Computed values

[HSE06] monoclinic C18H12Br2S4 [P21/c]: calculated energy gap = 2.2 eV
[HSE06] Ag2ZnGeTe4 [I-4]: calculated energy gap = 0.9 eV
[r2SCAN] orthorhombic Ti5NbZn6 [Immm]: calculated energy gap = 0.0 eV
[GW (G0W0 from r2SCAN)] orthorhombic bismuth sulfide: calculated energy gap = 2.0 eV [experiment: band gap = 1.3 eV (orthorhombic)]
[HSE06] monoclinic K2Hg3F8 [C2/m]: calculated energy gap = 3.8 eV
[HSE06] SrLaAgS3 [P21/m]: calculated energy gap = 2.4 eV
[HSE06] tetragonal AgGaSnSe4 [I-4]: calculated energy gap = 1.8 eV [experiment: AgGaSnSe4 (tetragonal): band gap = 1.7 eV]
[r2SCAN] ScUSe3 [Cmcm]: calculated energy gap = 0.0 eV
[HSE06] hexagonal Fr4K2BiSb [P-6m2]: calculated energy gap = 0.3 eV
[r2SCAN+rVV10] YAg3Cl6 [R-3]: calculated energy gap = 3.4 eV
[HSE06] tetragonal La4Si2O7S3 [I41/amd]: calculated energy gap = 3.7 eV
[HSE06] tetragonal Y2MoSiO8 [I-4]: calculated energy gap = 3.7 eV
[HSE06] monoclinic Y2MgIrO6 [P21/c]: calculated energy gap = 1.5 eV
[GW (G0W0 from r2SCAN)] orthorhombic silicon diarsenide [Pbam]: calculated energy gap = 1.7 eV
[r2SCAN+rVV10] monoclinic Tl3LaTm2Te6 [C2/m] (remark: 4f levels left out): calculated energy gap = 0.9 eV
[HSE06] orthorhombic yttrium manganite: calculated energy gap = 1.9 eV [experiment: YMnO3 (hexagonal, P63cm): optical gap = 1.28 eV (single crystal, 298 K, absorption edge)]
[r2SCAN] orthorhombic Zr2Zn2Al [Cmmm]: calculated energy gap = 0.0 eV
[HSE06] monoclinic TiPd4Sn [C2/m]: calculated energy gap = 0.0 eV
[HSE06] monoclinic GdWO4I [C2/m]: calculated energy gap = 2.0 eV
[HSE06] monoclinic Cs2Na2NpS4 [C2/m]: calculated energy gap = 2.7 eV
[HSE06] monoclinic LiMn2F7 [C2/c]: calculated energy gap = 3.3 eV
[HSE06] orthorhombic C3H10Cl2N2Pd [Pbcm]: calculated energy gap = 3.3 eV
[r2SCAN] Sc2FeIr5B2 [P4/mbm]: calculated energy gap = 0.0 eV
[HSE06] christelite (Cu2Zn3(SO4)2(OH)6·4H2O): calculated energy gap = 4.5 eV